With r2SCAN on r2SCAN+rVV10 geometries, we obtain for a C atom (bonded to 2 O and C, and to O and La of the surface) of intact adsorbed acetic acid on bare h-La2O3(0001) (adsorption density 0.83 nm⁻²) (remark: at best metastable, as a reacted form is lower) a C Bader charge (ground state) of 1.58 e.
With r2SCAN on r2SCAN+rVV10 geometries, we obtain for a C atom (in C6H18N3Ti; bonded to 3 H and N; one of 6 alike) of the adsorbed product of the step Ti(NMe2)4 → Ti(NMe2)3* + NMe2* on bare GaAs(110) (coverage 0.74 per nm²) (remark: the product may have lower forms) a C Bader charge (ground state) of 0.26 e, a Bader charge of C with the core hole (hole charge included) of -0.80 e, a Bader electrons gained by the adsorbate upon core-hole creation (overestimates the charge transfer) of 0.23 and a range of initial-state C 1s core-level shifts among like atoms (max − min) of 0.54 eV.